Simulation summary

At the LAK on r2SCAN geometries level, an In atom (bonded to 6 O; 2.71 Å from the defect) at interstitial H (charge +1; as a hydroxyl; nearest metals In at 2.6 Å, In at 2.7 Å, In at 2.8 Å, Ga at 2.8 Å and In at 3.0 Å) in amorphous In-Ga-Zn oxide (In:Ga:Zn = 3:1:1) (remark: such values missed their lab check, which had only other elements; a learned potential made the glass) shows a ¹¹⁵In NQCC (C_Q) of -83 MHz. According to r²SCAN, an In atom (bonded to 6 O at 2.12 to 2.43 Å) in amorphous In-Ga-Zn oxide (In:Ga:Zn = 4:2:3) (defect-free, quenched sample 6) (remark: such values missed their lab check, which had only other elements; a learned potential made the glass; the sign means little, as η is near 1) has a ¹¹⁵In NQCC (C_Q) of -155 MHz and an EFG tensor asymmetry of 0.95. According to LAK on r2SCAN geometries, an In atom (bonded to 5 O and 1 H; to 6 O without the defect; 2.04 Å from the defect) at an O vacancy holding two H (charge +2; as one H on metal and a hydroxyl; the missing O was bonded to 2 In and 1 Ga; nearest metals Ga at 1.9 Å, In at 2.0 Å, In at 2.3 Å, Ga at 3.3 Å and Zn at 3.6 Å) in amorphous InGaZnO4 (cooled at 3 K/ps) (remark: such values missed their lab check, which had only other elements; a learned potential made the glass; the sign means little, as η is near 1) has a ¹¹⁵In NQCC (C_Q) of 155 MHz. At the HSE06 on r2SCAN geometries level, an In atom (bonded to 5 O; 3.94 Å from the defect) at interstitial H (charge +1; as a hydroxyl; nearest metals In at 2.4 Å, In at 2.5 Å, In at 2.6 Å, In at 2.8 Å and In at 3.3 Å) in a-In-Zn-O (cation ratio In:Zn = 5:1) (remark: such values missed their lab check, which had only other elements; a learned potential made the glass) shows a ¹¹⁵In NQCC (C_Q) of 89 MHz. At the LAK on r2SCAN geometries level, an In atom (bonded to 5 O; to 6 O without the defect; 2.61 Å from the defect) at an O vacancy (charge +2; the missing O was bonded to 2 In and 1 Ga; nearest metals Ga at 2.2 Å, In at 2.5 Å, In at 2.6 Å, Ga at 3.1 Å and In at 3.4 Å) in amorphous In-Ga-Zn oxide (In:Ga:Zn = 1:4:1) (remark: such values missed their lab check, which had only other elements; a learned potential made the glass) shows a ¹¹⁵In NQCC (C_Q) of -84 MHz. According to LAK on r2SCAN geometries, an In atom (neighbours O at 2.06, 2.15, 2.18 and 2.26 Å; H at 1.94 Å; nearest metal Ga at 2.95 Å; 1.94 Å from the defect) at an O vacancy holding two H (charge 0; as two H on metals; the missing O was bonded to 2 In and 1 Zn; nearest metals In at 2.1 Å, In at 2.1 Å, Zn at 2.2 Å, In at 3.2 Å and Zn at 3.2 Å) in amorphous oxide with a metal composition of In:Ga:Zn = 5:1:3 (remark: such values missed their lab check, which had only other elements; a learned potential made the glass) has a ¹¹⁵In NQCC (C_Q) of -197 MHz and an EFG tensor asymmetry of 0.77. At the r2SCAN with semicore states level, an In atom (bonded to 6 O at 2.09 to 2.39 Å) in a-In-Ga-O (cation ratio In:Ga = 1:1) (defect-free, quenched sample 3) (remark: such values missed their lab check, which had only other elements; a learned potential made the glass) shows a ¹¹⁵In NQCC (C_Q) of -162 MHz. According to HSE06 on r2SCAN geometries, an In atom (bonded to 4 O; 3.23 Å from the defect) at interstitial H (charge +1; as a hydroxyl; nearest metals Zn at 2.4 Å, Zn at 2.6 Å, Zn at 2.6 Å, In at 2.7 Å and In at 2.8 Å) in a-In-Zn-O (cation ratio In:Zn = 1:2) (remark: such values missed their lab check, which had only other elements; a learned potential made the glass) has a ¹¹⁵In NQCC (C_Q) of 199 MHz. According to r²SCAN, an In atom (bonded to 6 O; 3.48 Å from the defect) at an O vacancy holding one H (charge +1; as H on metal; the missing O was bonded to 3 In; nearest metals In at 2.1 Å, In at 2.3 Å, In at 3.1 Å, In at 3.7 Å and In at 3.9 Å) in amorphous In2O3 (remark: such values missed their lab check, which had only other elements; a learned potential made the glass; includes a lasting rearrangement of the glass) has a ¹¹⁵In NQCC (C_Q) of -149 MHz and an EFG tensor asymmetry of 0.77. According to LAK on r2SCAN geometries, an In atom (bonded to 5 O; 3.40 Å from the defect) at an O vacancy holding one H (charge +1; as H on metal; the missing O was bonded to 1 In and 2 Ga; nearest metals Ga at 1.8 Å, Ga at 2.2 Å, In at 2.3 Å, In at 3.2 Å and Ga at 3.2 Å) in a-In-Ga-O (cation ratio In:Ga = 3:1) (remark: such values missed their lab check, which had only other elements; a learned potential made the glass) has a ¹¹⁵In NQCC (C_Q) of 222 MHz. According to HSE06 on r2SCAN geometries, an In atom (bonded to 5 O; 2.69 Å from the defect) at an O vacancy (charge +2; the missing O was bonded to 2 In and 1 Ga; nearest metals Ga at 2.1 Å, In at 2.4 Å, In at 2.7 Å, Ga at 3.0 Å and Ga at 3.4 Å) in a-In-Ga-O (cation ratio In:Ga = 1:2) (remark: such values missed their lab check, which had only other elements; a learned potential made the glass; the sign means little, as η is near 1) has a ¹¹⁵In NQCC (C_Q) of 396 MHz. According to HSE06 on r2SCAN geometries, an In atom (bonded to 4 O; to 5 O without the defect; 3.03 Å from the defect) at an O vacancy holding two H (charge +2; as one H on metal and a hydroxyl; the missing O was bonded to 2 In, 1 Ga and 1 Zn; nearest metals Ga at 1.9 Å, Zn at 2.4 Å, In at 2.7 Å, In at 3.0 Å and In at 3.7 Å) in amorphous oxide with a metal composition of In:Ga:Zn = 3:2:1 (remark: such values missed their lab check, which had only other elements; a learned potential made the glass) has a ¹¹⁵In NQCC (C_Q) of -206 MHz. At the r2SCAN with semicore states level, an In atom (bonded to 5 O at 2.06 to 2.28 Å) in a-In-Zn-O (cation ratio In:Zn = 2:1) (defect-free, quenched sample 1) (remark: such values missed their lab check, which had only other elements; a learned potential made the glass) shows a ¹¹⁵In NQCC (C_Q) of -268 MHz. At the HSE06 on r2SCAN geometries level, an In atom (bonded to 5 O; 3.24 Å from the defect) at interstitial H (charge -1; as H on metal; nearest metals Ga at 1.6 Å, Zn at 2.1 Å, Zn at 3.0 Å, In at 3.2 Å and Zn at 3.3 Å) in amorphous oxide with a metal composition of In:Ga:Zn = 1:1:2 (remark: such values missed their lab check, which had only other elements; a learned potential made the glass; usually not the lowest form at this charge; includes a lasting rearrangement of the glass) shows a ¹¹⁵In NQCC (C_Q) of -224 MHz. At the LAK on r2SCAN geometries level, an In atom (bonded to 5 O; 3.49 Å from the defect) at an O vacancy holding one H (charge -1; as H on metal; the missing O was bonded to 1 In and 3 Zn; nearest metals Zn at 1.5 Å, Zn at 2.0 Å, Zn at 2.1 Å, In at 2.1 Å and In at 3.5 Å) in a-In-Zn-O (cation ratio In:Zn = 1:3) (remark: such values missed their lab check, which had only other elements; a learned potential made the glass; it may ionize in a larger cell; metals trap two of the electrons, and in HSE06 such forms are almost never as stable as charge +1) shows a ¹¹⁵In NQCC (C_Q) of -161 MHz. According to r²SCAN, an In atom (bonded to 6 O; 3.84 Å from the defect) at an O vacancy (charge 0; the missing O was bonded to 1 In, 1 Ga and 1 Zn; nearest metals Zn at 1.5 Å, Ga at 1.7 Å, In at 2.7 Å, Zn at 3.2 Å and Zn at 3.4 Å) in amorphous oxide with a metal composition of In:Ga:Zn = 5:1:6 (remark: such values missed their lab check, which had only other elements; a learned potential made the glass; it may ionize in a larger cell) has a ¹¹⁵In NQCC (C_Q) of 109 MHz and an EFG tensor asymmetry of 0.68.